Calculated properties

Calculations on CrWN2 [Cm] (-2.25% biaxial strain in the (001) plane, other dimensions held) with DFT-PBEsol yield a net magnetic moment of 0.00 μB per atom.
Calculations on PbVO3 [P21/m] (spins ferromagnetic) with PBEsol+SOC yield a net magnetic moment of 0.20 μB per atom.
With DFT-PBEsol, we obtain for PtCoNi4 [Pmmm] a net magnetic moment of 0.78 μB per atom.
Calculations on cubic CsKUBr6 [#216] ((111) in-plane biaxial strain of +1%) with HSE03 yield a net magnetic moment of 0.22 μB per atom.
Calculations on tetragonal CoNi2Ga [#123] ((001) in-plane biaxial strain of -3%) with DFT-PBEsol yield a net magnetic moment of 0.42 μB per atom.
Calculations on trigonal FeMgSe [#164] with LDA (VWN) yield a net magnetic moment of 0.74 μB per atom.
With r2SCAN-L, we obtain for orthorhombic Mn2B2Ge [#65] a net magnetic moment of 0.32 μB per atom.
Calculations on orthorhombic V4O9 [#62] (under uniaxial strain of +1.5% in the [010] direction, other dimensions fixed) with DFT (LDA) yield a net magnetic moment of 0.13 μB per atom.
With hybrid DFT (HSE06), we obtain for hexagonal BaCo2Ge [#194] a net magnetic moment of 0.93 μB per atom.
With DFT-PBEsol, we obtain for PtNi7 [P-6m2] a net magnetic moment of 0.60 μB per atom.
Calculations on cubic NpN2 [#225] with DFT (LDA) yield a net magnetic moment of 0.33 μB per atom.
Calculations on double perovskite Ba2FeMoO6 [Fm-3m] (-2.4% biaxial strain in the (110) plane, other dimensions held) with DFT-PBEsol yield a net magnetic moment of 0.40 μB per atom. As measured, unstrained Ba2FeMoO6 (double perovskite, Fm-3m) has a saturation moment per atom of 0.3 μB (polycrystal, high-field value, low temperature, SQUID magnetometry).
With DFT (LDA), we obtain for beta-MnB ((010) in-plane biaxial strain of -0.75%) a net magnetic moment of 0.83 μB per atom. Experiment gives unstrained MnB (Pnma) a saturation moment per atom of 0.96 μB (0 K).
Calculations on tetragonal Y2FeAu [#123] ((001) in-plane biaxial strain of -0.75%) with LDA+SOC (remark: doubtful) yield a net magnetic moment of 0.00 μB per atom.
With hybrid DFT (HSE06), we obtain for cubic Ba2RhZnSe6 [#225] a net magnetic moment of 0.30 μB per atom.
Calculations on RbMnSb [P4/nmm] with BEEF-vdW yield a net magnetic moment of 0.00 μB per atom.
With hybrid DFT (HSE06), we obtain for trigonal MoRuIrO6 [#156] ((0001) in-plane biaxial strain of -1.2%) a net magnetic moment of 0.20 μB per atom.
With LDA+SOC, we obtain for trigonal Fe2Si [#164] (under uniaxial strain of +1.6% in the [0001] direction, other dimensions fixed) a net magnetic moment of 0.65 μB per atom.
Calculations on Ni2Pt7 [Fmmm] with hybrid DFT (HSE06) yield a net magnetic moment of 0.47 μB per atom.
Calculations on tetragonal MnSn2 [#140] with optB88-vdW yield a net magnetic moment of 0.84 μB per atom.
Calculations on K2NiPbO4 [P2/m] (spins alternating (001) planes) with hybrid DFT (HSE06) yield a net magnetic moment of 0.00 μB per atom.
Calculations on tetragonal MoFe2Pt [#119] with TASK (remark: doubtful) yield a net magnetic moment of 0.98 μB per atom.
With DFT (LDA), we obtain for monoclinic BaVI4 [#10] a net magnetic moment of 0.50 μB per atom.
Calculations on tetragonal Co4LiIn3 [#123] with r2SCAN+rVV10 yield a net magnetic moment of 0.59 μB per atom.